Simulation summary

| Formula | Space group | Case | Functional | Remark | Gallium-69 contact hyperfine constant [MHz] | Ga-69 dipolar hyperfine constant A_dip (A∥ = A_iso + 2A_dip) [MHz] |
|---|---|---|---|---|---|---|
| wurtzite GaN | P63mc | pair made of germanium incorporated on the gallium sublattice and manganese incorporated on the gallium sublattice, charge +1, spin 2, about C1 symmetry, nucleus: Ga with 4 N at 1.93 to 1.98 Å, 3.18 Å from the atom with the most spin | DD-PBE0 on HSE06 geometries | the isotropic part lacks core polarization | 17.7 | 0.98 |
| β-Ga2O3 | C2/m | Al on Ga's site next to Mg on Ga's site, charge +1, spin 1, on the Ga site with 6 O at a mean 2.00 Å and the Ga site with 6 O at a mean 2.00 Å, about C1 symmetry, nucleus: Ga with 4 O at 1.81 to 1.92 Å, 1.92 Å from the atom with the most spin | DD-PBE0 on HSE06 geometries | the isotropic part lacks core polarization | -38.5 | 1.08 |